Calculated properties

At the r2SCAN+rVV10 level, a free-standing (112) slab of tetragonal (P42/nmc) HfO2 with 7 cation layers (bare slab, Miller indices for a 3.6 × 3.6 × 5.2 Å cell) (remark: this method missed its lab check) shows a (d_1,2 − d_bulk)/d_bulk for cation planes numbered from the surface (mean over both sides of the slab) of -18.8 %, a (d_2,3 − d_bulk)/d_bulk for cation planes numbered from the surface (mean over both sides of the slab) of 15.6 % and a (d_3,4 − d_bulk)/d_bulk for cation planes numbered from the surface (mean over both sides of the slab) of -2.5 %.
According to r2SCAN+rVV10, a free-standing (110) slab of tetragonal (P42/nmc) ZrO2 with 6 cation layers (top and bottom surfaces each with 1 HCl added per 26 Å², Miller indices of the 3.6 × 3.6 × 5.2 Å cell) (remark: not checked against measurements; it may have no barrier to the lower form; sensitive to the arrangement of H; only metastable) has a relative change in interlayer spacing from the bulk value for cation layers 1 and 2 (layer 1 at the face with the higher vacuum level) of -2.2 %, a relative change in interlayer spacing from the bulk value for cation layers 2 and 3 (layer 1 at the face with the higher vacuum level) of 1.2 %, a relative change in interlayer spacing from the bulk value for cation layers 3 and 4 (layer 1 at the face with the higher vacuum level) of -0.3 %, a relative change in interlayer spacing from the bulk value for cation layers 4 and 5 (layer 1 at the face with the higher vacuum level) of 3.4 % and a relative change in interlayer spacing from the bulk value for cation layers 5 and 6 (layer 1 at the face with the higher vacuum level) of -4.2 %.
At the r2SCAN+rVV10 level, a Pca2_1 Hf0.5Zr0.5O2 (111) slab in vacuum (5 cation layers) (c as the polar axis, Hf layers alternating with Zr layers, 45 Å² surface cell with 4 H2O added to each side and 1 H⁺ removed from the positive side and placed on the negative side) (remark: not checked against measurements) shows a (d_1,2 − d_bulk)/d_bulk for cation planes numbered from the +P face of -0.6 %.